DFT results

At the LAK + Boltzmann transport level, P21/m AuAl(010) roughened by a half-monolayer strip of its own atoms between two straight steps (steps about 12.7 Å apart, 160 Å² surface cell, cell with β = 92°) (remark: the same calculation in r2SCAN missed its lab check on pure metals) shows a surface diffuseness 1 − p (0 = fully specular) of 0.635, a Δρ·d per surface, thick-film limit, averaged over current directions of 12.96 μΩ cm nm, a product of film thickness and extra resistivity from each surface of a thick film, in the [100] direction along the step edges of 15.39 μΩ cm nm and an added resistivity times thickness per surface of a thick film (current perpendicular to [100], across the steps) of 10.39 μΩ cm nm. At the PBEsol with spin–orbit coupling + Boltzmann transport level, bcc W(100) roughened by 0.25 monolayer of its own atoms on random lattice sites (mean of 2 samples, 161 Å² surface cell) (remark: the same calculation in r2SCAN missed its lab check; the bare face reconstructs in this cell) shows a surface diffuseness 1 − p (0 = fully specular) of 0.779 and a one surface's contribution to (ρ − ρ0)d in a thick film of 15.75 μΩ cm nm. According to PBEsol + Boltzmann transport, P-3m1 Pt2Al3(01-12) with one adsorbed Cl atom per cell (simulation cell covering 151 Å² of surface) (remark: the same calculation in r2SCAN missed its lab check on pure metals) has a surface diffuseness 1 − p (0 = fully specular) of 0.544, a Δρ·d per surface, thick-film limit, averaged over current directions of 15.54 μΩ cm nm, a thickness-normalised excess resistivity Δρ·d for one surface of a thick film, current in the [21̄1̄0] direction of 4.59 μΩ cm nm, a thickness-normalised excess resistivity Δρ·d for one surface of a thick film, current in the [011̄1̄] direction of 26.81 μΩ cm nm, a diffuse scattering cross-section per defect, σ_diff of 4.2 Å² and an excess ρ·t over the clean surface for a normalized defect density of 1 nm⁻² of 1.21 μΩ cm nm. According to PBEsol + Boltzmann transport, Al/Nb-terminated A15 Nb3Al(100) with a flat, clean surface (smallest surface unit cell) (remark: the same calculation in r2SCAN missed its lab check on pure metals) has a surface diffuseness 1 − p (0 = fully specular) of 0.389, a Δρ·d per surface, thick-film limit, averaged over current directions of 4.80 μΩ cm nm, a thickness times the resistivity added by one surface of a thick film, for current along whichever of two perpendicular surface axes is less resistive of 4.56 μΩ cm nm, a single-surface Δρ × thickness of a thick film, current along the less conductive of two orthogonal surface axes of 5.03 μΩ cm nm, a non-specularity 1 − p of electron scattering, unrelaxed geometry (0 if specular) of 0.422 and a resistivity increase due to surface scattering times film thickness, per surface, for thick films with specularity set to zero of 12.35 μΩ cm nm. At the PBEsol + Boltzmann transport level, Al/Zr-terminated L12 Zr3Al(100) with a flat, clean surface (smallest surface unit cell) (remark: the same calculation in r2SCAN missed its lab check on pure metals) shows a surface diffuseness 1 − p (0 = fully specular) of 0.183, a one surface's contribution to (ρ − ρ0)d in a thick film of 5.22 μΩ cm nm, a non-specularity 1 − p of electron scattering, unrelaxed geometry (0 if specular) of 0.214 and a resistivity increase due to surface scattering times film thickness, per surface, for thick films with specularity set to zero of 28.57 μΩ cm nm. According to r2SCAN + Boltzmann transport, Pmmn Cu3Al(100) with one adsorbed O atom per cell (92 Å² surface cell, with the a axis shorter than b) (remark: this method missed its lab check on pure metals) has a surface diffuseness 1 − p (0 = fully specular) of 0.440, a Δρ·d per surface, thick-film limit, averaged over current directions of 7.36 μΩ cm nm, a thickness-normalised excess resistivity Δρ·d for one surface of a thick film, current in the [001] direction of 6.61 μΩ cm nm, a thickness-normalised excess resistivity Δρ·d for one surface of a thick film, current in the [010] direction of 8.12 μΩ cm nm, a diffuse scattering cross-section per defect, σ_diff of 30.8 Å² and an excess ρ·t over the clean surface for a normalized defect density of 1 nm⁻² of 5.15 μΩ cm nm. According to PBEsol + Boltzmann transport, bcc Mo(111) capped with a thin melt-quenched MoO₂ layer (43 atoms/nm² layer, averaged over 2 samples, 155 Å² surface cell) (remark: the same calculation in r2SCAN missed its lab check; a learned potential made the layer) has a surface diffuseness 1 − p (0 = fully specular) of 0.748 and a one surface's contribution to (ρ − ρ0)d in a thick film of 8.41 μΩ cm nm. According to r2SCAN + Boltzmann transport, bcc Mo(111) with one adsorbed F atom per cell (155 Å² surface cell) (remark: this method missed its lab check) has a surface diffuseness 1 − p (0 = fully specular) of 0.959, a one surface's contribution to (ρ − ρ0)d in a thick film of 11.07 μΩ cm nm, a diffuse scattering cross-section per defect, σ_diff of 0.3 Å² and an excess ρ·t over the clean surface for a normalized defect density of 1 nm⁻² of 0.04 μΩ cm nm. At the PBEsol + Boltzmann transport level, O/Cu(100) (fcc Cu) at 3.9 O atoms/nm² after random deposition and annealing (average of 2 samples, 102 Å² surface supercell) (remark: the same calculation in r2SCAN missed its lab check; the samples are probably one ordered structure) shows a surface diffuseness 1 − p (0 = fully specular) of 0.674 and a one surface's contribution to (ρ − ρ0)d in a thick film of 7.73 μΩ cm nm. At the LAK + Boltzmann transport level, hexagonal close-packed Ru(112̄0) with one C adsorbate per cell (simulation cell covering 80 Å² of surface) (remark: the same calculation in r2SCAN missed its lab check) shows a surface diffuseness 1 − p (0 = fully specular) of 0.724, a Δρ·d per surface, thick-film limit, averaged over current directions of 5.56 μΩ cm nm, a thickness-normalised excess resistivity Δρ·d for one surface of a thick film, current in the [0001] direction of 2.93 μΩ cm nm, a thickness-normalised excess resistivity Δρ·d for one surface of a thick film, current in the [11̄00] direction of 8.19 μΩ cm nm, a diffuse scattering cross-section per defect, σ_diff of 6.3 Å² and an excess ρ·t over the clean surface for a normalized defect density of 1 nm⁻² of 0.48 μΩ cm nm. According to LAK + Boltzmann transport, Si-terminated fluorite NiSi2(111) under a thin melt-quenched TiN layer (overlayer of 44 atoms/nm², averaged over 2 samples, substrate cut with its top layer 0.78 Å above the next (Ni) layer, surface cell area 151 Å²) (remark: the same calculation in r2SCAN missed its lab check on pure metals; a learned potential made the layer; so thin a layer can crystallize, which makes the result depend on the cell) has a surface diffuseness 1 − p (0 = fully specular) of 0.762 and a one surface's contribution to (ρ − ρ0)d in a thick film of 23.88 μΩ cm nm. According to PBEsol + Boltzmann transport, a slab of NiSi(010) (MnP prototype) topped by a thin Ta layer that was melted and then quenched (26 atoms/nm² layer, averaged over 2 samples, 114 Å² surface cell) (remark: the same calculation in r2SCAN missed its lab check on pure metals; a learned potential made the layer; so thin a layer can crystallize, which makes the result depend on the cell) has a surface diffuseness 1 − p (0 = fully specular) of 0.873, a Δρ·d per surface, thick-film limit, averaged over current directions of 18.97 μΩ cm nm, a thickness-normalised excess resistivity Δρ·d for one surface of a thick film, current in the [100] direction of 14.42 μΩ cm nm and a thickness-normalised excess resistivity Δρ·d for one surface of a thick film, current in the [001] direction of 23.52 μΩ cm nm.